Computed values

| Crystal | Space group | Case | Method | Remark | Highest zone-center phonon frequency [cm-1] |
|---|---|---|---|---|---|
| monoclinic Ba₂Ca₂SiGeS₈ | #6 | - | MACE-MPA-0 (machine-learned potential) | without LO-TO splitting | 526 |
| Al6PAs5 | P-4m2 | at 3 GPa | PBEsol | without LO-TO splitting | 444 |
| hexagonal VSe | #194 | - | r2SCAN | not the ground state; without LO-TO splitting | 254 |
| tetragonal PdCuZn₂ | #123 | - | r2SCAN | without LO-TO splitting | 220 |
| tetragonal SiGe₉ | #119 | +1.6% strain along [110], no Poisson relaxation | GFN1-xTB (tight binding) | without LO-TO splitting | 301 |
| rhombohedral TaNbCo₃Ag | #160 | at the lattice parameters of TaNbCo₃Cu | SevenNet-l3i5 (machine-learned potential) | without LO-TO splitting | 402 |
| chalcopyrite AgGaTe₂ | - | under biaxial strain of -1.5% in the (110) plane | PET-OMat-S (machine-learned potential) | without LO-TO splitting | 196 |
| rhombohedral In₂GaAlP₄ | #160 | - | PBEsol | without LO-TO splitting | 437 |
| D022 NbAl₃ | - | - | LDA | without LO-TO splitting | 363 |
| trigonal Ta₄Nb₂C₃ | #156 | - | PBEsol | without LO-TO splitting | 662 |
| trigonal HgCdSe₂ | #156 | - | r2SCAN | without LO-TO splitting | 185 |
| tetragonal Ag₂HgPbTe₄ | #121 | - | LDA | without LO-TO splitting | 160 |
| P4Se3 | Pnma | - | HSE06+D3(BJ) | without LO-TO splitting | 518 |
| monoclinic LiScI₄ | #10 | - | rVV10 | without LO-TO splitting | 266 |
| orthorhombic LuSBr | #59 | at the lattice parameters of TbSBr | rVV10 | without LO-TO splitting | 283 |
| orthorhombic Ti₆Cd₂Cu | #69 | ε_[010] = +1.5%, uniaxial | PBEsol | without LO-TO splitting | 278 |
| trigonal HfCr₂SiC₄ | #156 | - | PBEsol | without LO-TO splitting | 710 |
| monoclinic ZnN₆ | #5 | under biaxial strain of -1.6% in the (001) plane | r2SCAN | without LO-TO splitting | 2237 |
| ZrHf2SSe5 | P3m1 | - | r2SCAN+D3(BJ) | without LO-TO splitting | 304 |
| triclinic CdGaAlSSe₃ | #1 | under biaxial strain of -2% in the (001) plane | HSE06 | without LO-TO splitting | 424 |
| cubic TiFeNiAl | #216 | under biaxial strain of +3% in the (001) plane | EAM (force field) | without LO-TO splitting | 282 |
| tetragonal Y₂NBi | #129 | under biaxial strain of -1% in the (110) plane | HSE06 | without LO-TO splitting | 516 |
| monoclinic In₂Sn | #12 | - | r2SCAN | without LO-TO splitting | 109 |
| tetragonal V₂Ag₃ | #139 | - | r2SCAN | without LO-TO splitting | 231 |
| orthorhombic TiGe | #62 | at the lattice parameters of ZrGe | PBEsol | without LO-TO splitting | 227 |
| rhombohedral Ca₂Pd₃Ag | #166 | - | PBEsol | without LO-TO splitting | 250 |
| tetragonal RbCl₂F | #123 | ε_[100] = +1%, uniaxial | B3LYP | without LO-TO splitting | 464 |
| Zr2Te | P63/mmc | on the lattice of Zr2Se | PET-OMat-S (machine-learned potential) | without LO-TO splitting | 286 |
| monoclinic VMoSi₃Ge | #8 | under biaxial strain of +4.5% in the (100) plane | HSE06 | without LO-TO splitting | 412 |
| triclinic MgAl₂SeS₂Te | #1 | - | r2SCAN | without LO-TO splitting | 429 |
| tetragonal SnC | #136 | +1% strain along [001], no Poisson relaxation | r2SCAN+D3(BJ)-ATM | without LO-TO splitting | 691 |
| tetragonal BaSrCa₂As₂O | #107 | at the lattice parameters of BaSrCa₂Sb₂O | MACE-MPA-0 (machine-learned potential) | without LO-TO splitting | 285 |